First-principles data

Q: What does r²SCAN+D3(BJ)-ATM give for K3RbAg2Bi2 (Pm, no. 6)?
A: The ΔHf is -0.4 eV atom⁻¹.

Task: estimate the HSE06 hybrid DFT result for SnSi4C (Imm2, no. 44).
Answer: ΔHf 0.4 eV atom⁻¹

Task: estimate the r²SCAN+rVV10 result for Al6Si5 (R-3c, no. 167).
Answer: ΔHf 0.1 eV atom⁻¹

Q: What does HSE06 hybrid DFT give for TaCuAl2 (P4/mmm, no. 123) (remark: doubtful: it includes the strain energy of another functional's geometry)?
A: The ΔHf is -0.3 eV atom⁻¹.

Q: What does SOGGA give for Ca2VO4 (Fd-3m)?
A: The ΔHf is -2.7 eV atom⁻¹.

Q: What does r2SCAN meta-GGA give for ZnInGaSnN4 (Pm, no. 6)?
A: The ΔHf is -0.2 eV atom⁻¹.

Q: What does GGA-PBEsol give for Y4Sb3As (Pm-3m, no. 221)?
A: The ΔHf is -1.3 eV atom⁻¹.

Q: What does r2SCAN meta-GGA give for Ti3WCN (Imm2, no. 44)?
A: The ΔHf is -0.9 eV atom⁻¹.

Task: estimate the MACE-MPA-0 (machine-learned potential) result for BaPtZn2 (R-3m, no. 166).
Answer: ΔHf -0.5 eV atom⁻¹

Task: estimate the r²SCAN+D3(BJ) result for CAl4Cl6O (R3m, no. 160).
Answer: ΔHf -1.1 eV atom⁻¹

Q: What does HSE06+D3(BJ) give for HfZr2SSe5 (P3m1, no. 156) (remark: doubtful: it includes the strain energy of another functional's geometry)?
A: The ΔHf is -1.6 eV atom⁻¹.

Task: estimate the PET-OMat-S (machine-learned potential) result for ScAl5N6 (P-4m2, no. 115).
Answer: ΔHf -1.4 eV atom⁻¹

Task: estimate the r²SCAN+D3(BJ) result for LuSeF (P-6m2, no. 187).
Answer: ΔHf -3.1 eV atom⁻¹

Task: estimate the WC result for KRbSiF2Cl4 (Cm, no. 8).
Answer: ΔHf -2.2 eV atom⁻¹

Task: estimate the PET-OMAD-S (machine-learned potential) result for In2Al3As4P (R3m, no. 160).
Answer: ΔHf -0.3 eV atom⁻¹

Q: What does r²SCAN+SOC give for AgZnIn2 (Amm2, no. 38)?
A: The ΔHf is 0.0 eV atom⁻¹.

Task: estimate the r2SCAN meta-GGA result for NaAgPbSnCl6 (R3).
Answer: ΔHf -1.3 eV atom⁻¹

Task: estimate the HSE06 hybrid DFT result for MgPt6Zn (Fm-3m, no. 225).
Answer: ΔHf -0.6 eV atom⁻¹

Task: estimate the DFT-LDA result for AlZrZn2 (P4/mmm) (remark: doubtful: it includes the strain energy of another functional's geometry).
Answer: ΔHf -0.2 eV atom⁻¹

Q: What does r²SCAN+SOC give for Pt2CuZn (I4/mmm)?
A: The ΔHf is -0.4 eV atom⁻¹.

Task: estimate the r2SCAN meta-GGA result for YNb3Al8 (R3m, no. 160).
Answer: ΔHf -0.4 eV atom⁻¹

Q: What does mBEEF give for Zr6PdSi2 (P-62m, no. 189)?
A: The ΔHf is -0.6 eV atom⁻¹.

Task: estimate the DFT-LDA result for KYSSe (R3m, no. 160).
Answer: ΔHf -1.9 eV atom⁻¹

Task: estimate the r²SCAN+rVV10 result for SrInN (P4/nmm, no. 129).
Answer: ΔHf -0.7 eV atom⁻¹